First-principles data

| crystal | symmetry | case | method | V/N [Å3/atom] |
|---|---|---|---|---|
| ScAl3N4 | Amm2 | at 8 GPa | DFT (LDA) | 10.7 |